* Ba1 Ge3 Sr1(001) surface in Cmcm, 6.3 Å thick film: DFT-HSE06 average DOS within approximately ±0.2 eV of the Fermi level 0.508 states/eV per atom
* Ag2 Al1 Sc2(110) surface in Cmmm, 8.4 Å thick film: DFT (LDA) average DOS within approximately ±0.2 eV of the Fermi level 0.979 states/eV per atom